Simulation summary

a collision-limit estimate on CCSD(T)//PBE0-D3(BJ) run on gas-phase reaction Li(guan) → Li + guan, guan: N,N'-diisopropyl-2-dimethylamidoguanidinato (remark: not checked against measurements; the program warned about an electronic state) finished: log10 k∞ (s⁻¹), upper bound, 200 °C = -23.3, log10 k∞ (s⁻¹), upper bound, 300 °C = -16.3, log10 k∞ (s⁻¹), upper bound, 400 °C = -11.4
DD-r²SCAN run on θ-Al2O3 (space group C2/m), F on O's site, on the O site with 3 Al neighbours at a mean 1.79 Å, net spin 0 μB at charge +1 and 1 μB at charge 0, in a metastable form at charge +1 (remark: one charge is never the lowest (negative U); such values missed their lab check) finished: relaxation energy in charge state +1, from the equilibrium geometry of charge state 0 = 2.92 eV, mean number of phonons emitted (Huang–Rhys factor) on relaxing in charge state +1 from the charge 0 geometry = 59, ħω_eff, charge state q = +1, along the +1/0 configuration coordinate = 46 meV, ħω_eff, charge state q = 0, along the +1/0 configuration coordinate = 57 meV, spectral width of the emission at T = 0 K (h⁺ capture, initial q = 0) = 0.93 eV
DFT-HSE06 run on CN4Si2 (space group Aea2), La_Si center (remark: this charge state isn't settled) finished: r_min(La–N), charge state q = -1 = 2.32 angstrom, distance of the La atom from the lattice site, charge -1 = 1.03 angstrom, r_min(La–N), charge state q = -3 = 2.19 angstrom, distance of the La atom from the lattice site, charge -3 = 1.05 angstrom
PBEsol on r²SCAN geometries run on an extra Y atom in hydrogenated amorphous silicon, with 10% H, mean over cells' lowest sites (remark: not checked against measurements; a learned potential made the glass; charge or spin leaves the guest in some cells; this method may prefer other sites) finished: trap level Et − Ev (+2/+1) = 0.17 eV
DFT-HSE06 run on H_i near the o-HfO2(100)/a-Al2O3 interface, 3.6 Å inside a-Al2O3 from interface 1, coordinated by 1 O (q = +1) or 2 Al (q = -1) (remark: one site in one model; a metastable level; includes a wider rearrangement of the stack; this method missed its lab check; includes rebonding) finished: frozen-geometry 0 → +1 transition level above the valence-band top of orthorhombic HfO2 = 0.55 eV, relaxation energy after the vertical transition from charge 0 to +1 = 5.10 eV, mass-weighted displacement ΔQ between charge states +1 and 0 = 12.1 amu^½ Å
r²SCAN+rVV10//rev-vdW-DF2 run on Ir(Me-amd)(CO)2 adsorbed on Ir(111) precovered with 23.0 B per nm², 1.61 nm² cell, Me-amd: N,N'-dimethylacetamidinate (remark: the same calculation in rev-vdW-DF2 missed its lab check on clean surfaces; the layer has a lower arrangement that the search missed; the search may have missed a lower arrangement of the layer) finished: energy of adsorption (negative = exothermic) = -3.36 eV
DFT-r2SCAN run on diffusion of the interstitial O along the coincidence interface of RuAl(110) with Si-terminated 3C-SiC(111), coincidence-site match of 13:20 surface cells, θ = 16.1°, SiC strain 0.8%, -1.3% (remark: this method missed its lab check; an idealized interface) finished: activation energy for migration along [001] = 2.53 eV, activation energy for migration along [1-10] = 2.53 eV, minimum migration barrier over directions, relative to the bulk value = 0.93 eV, migration barrier in the easiest direction minus the bulk's, plus the segregation energy = -1.69 eV
DFT-HSE06 run on Ga vacancy plus 2 H near the interface of Al2O3 on GaN(0001), 3.4 Å from the Al2O3/Ga-face GaN(0001) interface (interface 1), on the GaN side (remark: one site in one model; the defect moves or rebonds away from this site; includes a wider rearrangement of the stack; not checked against measurements) finished: −ΔE for the capture of 2 free H atoms, with q = +4 before and after capture = 7.57 eV, −ΔE for the capture of 2 free H atoms, with q = +3 before and after capture = 7.59 eV, −ΔE for the capture of 2 free H atoms, with q = +2 before and after capture = 8.00 eV, −ΔE for the capture of 2 free H atoms, with q = +1 before and after capture = 9.27 eV, dissociation energy into 2 free H atoms, Fermi level at midgap of GaN = 9.07 eV